Simulation summary

Task: estimate the PBEsol on HSE06 geometries result for Al on the Si site adjacent to Cl on the C site (Al_Si–Cl_C) in 4H-CSi (4H polytype, charge +1, spin 1/2, on the hexagonal site of C and the hexagonal site of Si, about Cs symmetry, nucleus: Si with 4 C at 1.88 to 1.90 Å and 1 Si at 2.62 Å, 2.62 Å from the atom with the most spin, mean of 2 alike).
Answer: integrated spin magnetization in the atom's Voronoi volume 0.043 electrons